Simulation summary

Formula  Symmetry  Case  Method  Computed bandgap [eV]
ZrTeSe4  C2/m  (100) in-plane biaxial strain of +3%  evGW0@r²SCAN  0.97
Ni3AgCu2  P3m1  -  mBEEF  0.00
CaY2O4  Fd-3m  on the lattice of CaLa2O4  sX-LDA  4.50
B2SbAs  P-4m2  -  DFT-HSE06  1.16
silicon ditelluride  Pa-3  -  MN12-SX  0.00
C5FeO5  C2/c  under 3 GPa pressure  r²SCAN0  5.68
C2H6Hg2O6Se2  C2/c  under 6 GPa pressure  DD-RSH-CAM  4.29
TeS  P1  -  WC  0.61
MnPtNi4  C2/m  -  DFT-r2SCAN  0.00
Pb2MoWO8  I-4  -  DFT-HSE06  4.16
Ge3Hg3Se5Te  C2/m  -  DFT-HSE06  0.00
Cs4Li3AgTi2Te8  C2  -  DFT-HSE06  2.08